Relaxed structures from a DFT study of interstitial Mo at the perfect screw dislocation in Si (Fd-3m)

They can include metastable forms and reference structures, such as a clean host or a free molecule. Learned potentials proposed many of the starting structures, and made any amorphous part.

The defect in the dipole's cell (MoSi576), relaxed in r2SCAN:
577
Lattice="20.3435 -18.8596 1.9249 19.8426 18.8596 -1.9245 0 0 15.3992" pbc="T T T"
Si 28.892 9.812 -0.949
Si 13.283 8.966 -0.691
Si 26.656 9.074 -0.728
Si 13.279 6.61 -0.628
Si 15.505 9.769 -0.552
Si 24.411 13.01 -0.573
Si 17.764 5.876 -0.461
Si 24.439 5.926 -0.526
Si 19.974 9.04 -0.493
Si 22.195 9.846 -0.533
Si 15.503 12.126 -0.519
Si 22.188 12.204 -0.484
Si 17.719 12.938 -0.455
Si 19.982 6.683 -0.449
Si 17.792 3.522 -0.321
Si 17.693 15.297 -0.339
Si 19.906 16.107 -0.297
Si 19.839 18.458 -0.058
Si 13.57 -0.453 0.046
Si 15.735 0.364 -0.031
Si 39.041 0.399 0.001
Si 5.594 0.442 0.079
Mo 34.564 1.172 0.192
Si 28.787 0.537 0.289
Si 24.648 -3.503 0.394
Si 13.504 -2.812 0.357
Si 5.485 2.786 0.355
Si 34.503 3.563 0.372
Si 26.87 -2.694 0.541
Si 11.319 -3.701 0.642
Si 7.717 3.51 0.604
Si 11.306 -6.02 0.718
Si 32.276 2.618 0.661
Si 7.71 5.884 0.7
Si 29.142 -6.674 0.837
Si 30.017 6.664 0.861
Si 30.022 9.025 0.928
Si 9.055 -6.687 1.046
Si 9.925 6.652 1.047
Si 9.924 9.016 0.968
Si 31.353 -5.901 1.18
Si 27.763 6.004 1.181
Si 12.16 9.761 1.189
Si 25.547 9.85 1.244
Si 31.351 -3.526 1.282
Si 12.204 2.678 1.347
Si 27.751 3.685 1.262
Si 14.41 5.845 1.344
Si 25.545 12.215 1.302
Si 6.762 -2.664 1.378
Si 16.633 6.644 1.439
Si 23.325 6.708 1.408
Si 16.626 9.001 1.389
Si 23.319 9.065 1.375
Si 18.846 9.809 1.429
Si 14.376 12.911 1.392
Si 4.543 -3.486 1.499
Si 33.576 -2.799 1.531
Si 25.566 2.795 1.538
Si 14.426 3.487 1.49
Si 21.106 5.902 1.482
Si 18.836 12.167 1.468
Si 21.055 12.97 1.463
Si 10.286 -0.548 1.6
Si 18.917 2.735 1.637
Si 21.128 3.546 1.616
Si 21.024 15.324 1.6
Si 25.503 0.435 1.842
Si 33.35 -0.467 1.864
Si 23.338 -0.382 1.918
Si 2.189 0.417 1.903
Si 12.405 0.354 1.88
Si 18.989 0.385 1.902
Si 16.782 -0.432 1.952
Si 6.676 -0.338 2.025
Si 35.747 0.309 2.025
Si 19.154 -16.117 2.186
Si 21.366 -15.305 2.202
Si 21.28 -3.54 2.206
Si 16.832 -2.785 2.183
Si 21.346 -12.95 2.329
Si 19.089 -6.7 2.335
Si 21.308 -5.894 2.346
Si 14.62 -3.589 2.288
Si 23.491 -2.724 2.254
Si 35.601 2.702 2.294
Si 4.359 3.575 2.282
Si 14.658 -12.964 2.442
Si 16.901 -12.216 2.364
Si 23.565 -12.148 2.405
Si 16.877 -9.857 2.421
Si 23.565 -9.79 2.438
Si 19.099 -9.056 2.377
Si 14.632 -5.944 2.418
Si 25.791 -6.627 2.512
Si 10.154 -2.772 2.51
Si 12.411 -9.089 2.623
Si 25.785 -8.982 2.575
Si 12.416 -6.74 2.63
Si 28.044 -3.494 2.585
Si 31.146 3.497 2.637
Si 28.029 -5.863 2.701
Si 8.813 2.869 2.651
Si 31.148 5.857 2.723
Si 28.809 0.557 2.811
Si 8.711 0.563 2.927
Si 28.893 9.828 2.907
Si 7.935 -5.867 3.037
Si 11.059 5.85 3.04
Si 32.504 -6.747 3.105
Si 28.897 2.862 3.106
Si 26.662 9.075 3.149
Si 7.947 -3.497 3.153
Si 30.252 -2.767 3.232
Si 11.062 3.484 3.18
Si 13.284 6.634 3.228
Si 26.661 6.718 3.165
Si 13.277 8.997 3.164
Si 24.439 5.933 3.332
Si 15.504 9.78 3.298
Si 22.193 9.839 3.313
Si 15.495 12.136 3.329
Si 24.409 13 3.264
Si 34.702 -3.593 3.448
Si 17.758 5.868 3.386
Si 19.978 6.677 3.395
Si 19.972 9.033 3.351
Si 22.188 12.196 3.361
Si 17.717 12.932 3.407
Si 36.923 -2.82 3.543
Si 3.392 -2.717 3.48
Si 15.566 2.698 3.472
Si 17.782 3.512 3.524
Si 24.454 3.578 3.46
Si 17.695 15.286 3.54
Si 22.245 2.767 3.564
Si 19.904 16.107 3.561
Si 26.772 -0.341 3.714
Si 3.238 -0.377 3.816
Si 15.607 0.356 3.827
Si 22.291 0.417 3.83
Si 39.094 0.392 3.832
Si 19.834 18.457 3.832
Si 13.382 -0.459 3.928
Si 36.906 -0.479 3.857
Si 20.102 -0.403 3.856
Si 5.405 0.437 3.896
Si 32.488 0.373 3.917
Si 22.492 -16.093 4.098
Si 17.99 -15.353 4.125
Si 17.953 -3.57 4.123
Si 20.164 -2.754 4.102
Si 24.637 -3.487 4.241
Si 13.491 -2.803 4.206
Si 30.374 -0.548 4.16
Si 5.473 2.795 4.206
Si 18 -12.996 4.276
Si 24.687 -12.931 4.332
Si 20.222 -12.184 4.263
Si 20.218 -9.826 4.306
Si 22.441 -9.019 4.347
Si 15.756 -6.726 4.331
Si 22.438 -6.659 4.296
Si 17.974 -5.925 4.255
Si 34.479 3.493 4.26
Si 13.533 -12.238 4.442
Si 15.758 -9.083 4.364
Si 24.66 -5.85 4.393
Si 26.857 -2.667 4.362
Si 26.909 -12.149 4.503
Si 13.538 -9.884 4.501
Si 26.91 -9.794 4.516
Si 11.258 -3.525 4.457
Si 32.272 2.688 4.468
Si 7.658 3.686 4.491
Si 11.265 -5.899 4.555
Si 7.67 6.005 4.565
Si 29.147 -6.685 4.692
Si 30.016 6.66 4.709
Si 29.14 -9.043 4.764
Si 9.93 9.026 4.82
Si 30.018 9.021 4.776
Si 9.051 -6.668 4.904
Si 9.923 6.668 4.892
Si 31.4 -6.022 5.019
Si 27.801 5.886 5.043
Si 31.411 -3.703 5.097
Si 27.804 3.511 5.144
Si 12.16 9.774 5.066
Si 25.531 9.875 5.092
Si 6.774 -2.696 5.197
Si 12.216 2.649 5.224
Si 14.41 5.832 5.191
Si 16.628 8.998 5.236
Si 23.313 9.068 5.226
Si 25.53 12.228 5.156
Si 4.551 -3.502 5.334
Si 14.435 3.47 5.343
Si 21.097 5.907 5.331
Si 16.633 6.639 5.288
Si 23.315 6.711 5.26
Si 18.852 9.799 5.278
Si 18.848 12.154 5.316
Si 14.383 12.911 5.255
Si 21.065 12.97 5.31
Si 33.597 -2.815 5.387
Si 8.692 0.533 5.447
Si 25.574 2.786 5.388
Si 21.043 15.327 5.446
Si 18.908 2.736 5.483
Si 21.119 3.552 5.464
Si 33.656 -0.46 5.729
Si 6.574 -0.371 5.727
Si 18.969 0.385 5.728
Si 25.687 0.441 5.658
Si 16.78 -0.434 5.755
Si 23.462 -0.374 5.759
Si 2.198 0.416 5.803
Si 35.815 0.367 5.795
Si 12.302 0.324 5.874
Si 19.144 -16.12 6.013
Si 21.364 -15.316 6.039
Si 16.826 -2.785 6.024
Si 14.615 -3.594 6.133
Si 21.289 -3.531 6.061
Si 23.505 -2.716 6.112
Si 35.667 2.709 6.097
Si 4.354 3.574 6.134
Si 21.35 -12.96 6.176
Si 16.878 -12.215 6.225
Si 19.098 -9.052 6.231
Si 19.093 -6.695 6.19
Si 21.313 -5.887 6.198
Si 14.653 -13.012 6.33
Si 23.57 -12.156 6.254
Si 16.876 -9.857 6.275
Si 23.564 -9.799 6.286
Si 14.631 -5.948 6.259
Si 12.406 -9.087 6.447
Si 25.791 -9.016 6.418
Si 12.408 -6.73 6.432
Si 25.786 -6.653 6.356
Si 28.009 -3.501 6.406
Si 8.824 2.756 6.356
Si 28.011 -5.868 6.544
Si 10.164 -2.881 6.503
Si 31.111 3.492 6.488
Si 31.131 5.859 6.577
Si 30.357 -0.578 6.68
Si 10.267 -0.576 6.778
Si 28.89 9.818 6.754
Si 7.918 -5.862 6.896
Si 30.257 -2.887 6.938
Si 11.043 5.847 6.883
Si 32.505 -6.732 7.004
Si 7.916 -3.496 7.033
Si 11.032 3.479 7.001
Si 26.652 6.728 6.966
Si 13.285 8.965 7.009
Si 26.655 9.076 6.971
Si 28.903 2.761 7.093
Si 13.281 6.61 7.072
Si 15.506 9.769 7.147
Si 24.412 13.011 7.127
Si 17.765 5.876 7.238
Si 24.438 5.928 7.173
Si 19.975 9.037 7.207
Si 22.196 9.846 7.167
Si 15.507 12.125 7.18
Si 22.189 12.204 7.217
Si 17.727 12.922 7.248
Si 34.709 -3.595 7.312
Si 3.417 -2.72 7.321
Si 15.582 2.706 7.331
Si 24.449 3.573 7.306
Si 19.983 6.681 7.251
Si 36.919 -2.787 7.409
Si 22.238 2.767 7.405
Si 17.793 3.522 7.379
Si 17.712 15.274 7.371
Si 19.918 16.102 7.404
Si 32.39 0.32 7.601
Si 22.288 0.414 7.634
Si 19.864 18.454 7.647
Si 13.571 -0.452 7.746
Si 3.378 -0.376 7.674
Si 20.081 -0.403 7.683
Si 26.658 -0.373 7.706
Si 36.875 -0.437 7.694
Si 15.736 0.364 7.669
Si 39.064 0.386 7.71
Si 5.601 0.442 7.775
Si 20.155 -2.753 7.948
Si 22.483 -16.091 7.954
Si 18.035 -15.339 7.982
Si 17.943 -3.565 7.97
Si 28.773 0.537 7.99
Si 18.012 -12.985 8.122
Si 20.23 -12.18 8.109
Si 22.437 -6.663 8.146
Si 17.966 -5.921 8.104
Si 24.644 -3.505 8.094
Si 13.505 -2.811 8.057
Si 5.488 2.787 8.051
Si 34.522 3.473 8.082
Si 24.689 -12.93 8.19
Si 20.223 -9.825 8.153
Si 15.751 -9.081 8.215
Si 22.443 -9.02 8.195
Si 15.746 -6.724 8.182
Si 24.66 -5.863 8.24
Si 26.864 -2.696 8.238
Si 32.306 2.646 8.249
Si 13.52 -12.223 8.293
Si 11.319 -3.7 8.342
Si 7.72 3.511 8.302
Si 26.904 -12.129 8.4
Si 13.522 -9.861 8.352
Si 26.908 -9.778 8.393
Si 11.306 -6.019 8.418
Si 7.712 5.885 8.399
Si 29.145 -6.671 8.537
Si 29.144 -9.034 8.615
Si 30.013 6.672 8.566
Si 30.021 9.031 8.632
Si 9.054 -6.683 8.748
Si 9.926 6.654 8.746
Si 9.926 9.018 8.668
Si 31.363 -5.908 8.882
Si 27.76 6.008 8.88
Si 12.162 9.76 8.89
Si 25.546 9.851 8.944
Si 31.358 -3.536 8.977
Si 12.205 2.678 9.047
Si 27.748 3.689 8.962
Si 14.41 5.844 9.044
Si 25.545 12.216 9.003
Si 6.763 -2.664 9.079
Si 16.633 6.643 9.138
Si 23.325 6.708 9.109
Si 16.628 8.999 9.088
Si 23.319 9.066 9.076
Si 18.848 9.803 9.131
Si 14.384 12.907 9.094
Si 4.543 -3.485 9.2
Si 33.586 -2.805 9.242
Si 25.565 2.795 9.237
Si 14.426 3.486 9.19
Si 21.106 5.903 9.184
Si 18.84 12.158 9.172
Si 21.056 12.968 9.165
Si 10.285 -0.548 9.3
Si 18.917 2.736 9.338
Si 21.129 3.547 9.319
Si 21.026 15.322 9.306
Si 33.477 -0.461 9.547
Si 25.497 0.435 9.542
Si 23.333 -0.381 9.618
Si 2.207 0.417 9.599
Si 12.405 0.354 9.58
Si 18.989 0.385 9.603
Si 35.7 0.36 9.615
Si 16.783 -0.431 9.652
Si 6.676 -0.339 9.726
Si 19.157 -16.122 9.876
Si 21.369 -15.306 9.896
Si 21.279 -3.54 9.907
Si 16.832 -2.784 9.883
Si 21.348 -12.951 10.028
Si 19.088 -6.701 10.035
Si 21.307 -5.894 10.046
Si 14.62 -3.589 9.988
Si 23.489 -2.723 9.954
Si 35.657 2.707 9.951
Si 4.367 3.577 9.977
Si 16.88 -12.22 10.071
Si 23.567 -12.147 10.103
Si 16.875 -9.862 10.122
Si 23.566 -9.79 10.136
Si 19.096 -9.057 10.078
Si 14.632 -5.943 10.118
Si 14.656 -13.024 10.162
Si 25.791 -6.628 10.211
Si 10.154 -2.771 10.209
Si 12.411 -9.086 10.325
Si 25.786 -8.983 10.274
Si 12.416 -6.738 10.33
Si 28.04 -3.496 10.282
Si 31.159 3.473 10.3
Si 28.028 -5.863 10.4
Si 8.812 2.869 10.351
Si 31.154 5.841 10.412
Si 28.794 0.567 10.495
Si 8.71 0.563 10.629
Si 28.894 9.826 10.612
Si 7.935 -5.866 10.74
Si 11.059 5.85 10.74
Si 32.511 -6.749 10.808
Si 28.905 2.868 10.799
Si 26.662 9.075 10.85
Si 7.946 -3.497 10.855
Si 30.252 -2.78 10.915
Si 11.061 3.483 10.879
Si 13.284 6.634 10.928
Si 26.662 6.719 10.865
Si 13.278 8.996 10.865
Si 24.44 5.932 11.033
Si 15.505 9.776 10.997
Si 22.193 9.838 11.015
Si 15.498 12.13 11.03
Si 24.408 13 10.966
Si 17.758 5.868 11.087
Si 19.978 6.676 11.097
Si 19.972 9.032 11.054
Si 22.187 12.196 11.063
Si 17.716 12.935 11.103
Si 34.719 -3.598 11.155
Si 36.936 -2.809 11.23
Si 3.393 -2.718 11.183
Si 15.565 2.698 11.172
Si 17.782 3.512 11.225
Si 24.458 3.577 11.163
Si 17.689 15.29 11.232
Si 22.247 2.767 11.266
Si 19.898 16.108 11.264
Si 26.769 -0.341 11.412
Si 36.91 -0.461 11.451
Si 3.24 -0.377 11.52
Si 15.607 0.356 11.527
Si 22.291 0.417 11.532
Si 39.101 0.385 11.525
Si 19.826 18.459 11.531
Si 13.381 -0.459 11.628
Si 20.102 -0.402 11.557
Si 5.406 0.437 11.597
Si 32.508 0.35 11.608
Si 22.503 -16.093 11.791
Si 18.032 -15.346 11.837
Si 17.952 -3.57 11.823
Si 20.163 -2.754 11.802
Si 30.372 -0.555 11.796
Si 24.639 -3.486 11.941
Si 13.491 -2.803 11.906
Si 5.472 2.795 11.907
Si 34.516 3.483 11.93
Si 18.009 -12.989 11.972
Si 24.691 -12.929 12.03
Si 20.229 -12.18 11.963
Si 20.221 -9.823 12.005
Si 22.444 -9.017 12.047
Si 15.755 -6.727 12.031
Si 22.439 -6.658 11.996
Si 17.973 -5.924 11.954
Si 13.537 -12.239 12.132
Si 15.757 -9.084 12.063
Si 24.661 -5.849 12.092
Si 26.86 -2.665 12.061
Si 32.303 2.67 12.139
Si 26.913 -12.147 12.202
Si 13.538 -9.887 12.2
Si 26.913 -9.792 12.215
Si 11.258 -3.523 12.156
Si 7.657 3.686 12.191
Si 11.264 -5.897 12.254
Si 7.669 6.005 12.265
Si 29.152 -6.68 12.391
Si 30.025 6.637 12.408
Si 29.142 -9.039 12.463
Si 9.929 9.025 12.519
Si 30.022 9.006 12.475
Si 9.051 -6.669 12.607
Si 9.922 6.667 12.592
Si 31.405 -6.012 12.717
Si 27.803 5.885 12.742
Si 31.423 -3.689 12.791
Si 27.818 3.512 12.847
Si 12.158 9.776 12.766
Si 25.531 9.874 12.793
Si 6.772 -2.695 12.899
Si 12.214 2.649 12.924
Si 14.409 5.832 12.892
Si 16.627 8.998 12.937
Si 23.313 9.067 12.926
Si 25.531 12.227 12.856
Si 4.55 -3.502 13.037
Si 14.434 3.469 13.043
Si 21.098 5.907 13.033
Si 16.632 6.639 12.988
Si 23.316 6.71 12.96
Si 18.85 9.803 12.978
Si 18.843 12.16 13.016
Si 14.382 12.901 12.953
Si 21.062 12.971 13.011
Si 33.62 -2.815 13.096
Si 8.69 0.533 13.15
Si 25.586 2.786 13.089
Si 21.037 15.328 13.147
Si 18.908 2.736 13.183
Si 21.119 3.552 13.164
Si 33.692 -0.469 13.424
Si 6.571 -0.371 13.431
Si 18.969 0.384 13.429
Si 25.691 0.441 13.36
Si 35.863 0.366 13.391
Si 16.779 -0.435 13.455
Si 23.465 -0.373 13.459
Si 2.192 0.414 13.506
Si 12.302 0.324 13.574
Si 19.182 -16.124 13.715
Si 21.388 -15.313 13.737
Si 16.825 -2.785 13.723
Si 35.731 2.691 13.726
Si 14.615 -3.594 13.832
Si 21.291 -3.53 13.76
Si 23.507 -2.716 13.812
Si 4.355 3.573 13.837
Si 21.359 -12.957 13.874
Si 16.884 -12.215 13.921
Si 19.099 -9.051 13.93
Si 19.093 -6.695 13.889
Si 21.314 -5.887 13.898
Si 14.663 -13.02 14.013
Si 23.576 -12.152 13.953
Si 16.878 -9.858 13.973
Si 23.568 -9.796 13.985
Si 14.631 -5.949 13.959
Si 12.404 -9.085 14.141
Si 25.794 -9.012 14.117
Si 12.406 -6.728 14.13
Si 25.788 -6.649 14.054
Si 28.016 -3.495 14.107
Si 8.821 2.755 14.058
Si 28.014 -5.864 14.243
Si 10.163 -2.882 14.203
Si 31.158 3.444 14.21
Si 30.31 -0.565 14.277
Si 31.142 5.825 14.276
Si 10.267 -0.576 14.478
Si 7.918 -5.862 14.597
Si 30.266 -2.871 14.629
Si 11.042 5.846 14.583
Si 32.5 -6.729 14.704
Si 7.916 -3.496 14.733
Si 11.03 3.478 14.701
Si 26.654 6.725 14.667
Si 28.921 2.763 14.798
Si 34.702 -3.612 15.018
Si 3.412 -2.72 15.023
Si 15.581 2.705 15.03
Si 24.453 3.571 15.005
Si 36.893 -2.778 15.085
Si 22.24 2.766 15.104
Si 32.262 0.296 15.344
Si 22.29 0.413 15.334
Si 3.369 -0.376 15.378
Si 20.083 -0.404 15.383
Si 26.669 -0.369 15.407
Si 36.855 -0.435 15.38
Si 20.155 -2.754 15.647
Si 22.486 -16.092 15.658
Si 18.073 -15.342 15.676
Si 17.943 -3.565 15.67
Si 18.023 -12.989 15.813
Si 20.237 -12.178 15.806
Si 22.44 -6.662 15.846
Si 17.966 -5.921 15.803
Si 24.688 -12.93 15.891
Si 20.226 -9.823 15.852
Si 15.752 -9.082 15.912
Si 22.446 -9.018 15.895
Si 15.746 -6.725 15.881
Si 24.662 -5.861 15.939
Si 13.512 -12.219 15.961
Si 13.52 -9.855 16.045
Si 26.903 -12.13 16.101
Si 26.907 -9.779 16.093
Si 29.142 -9.037 16.315
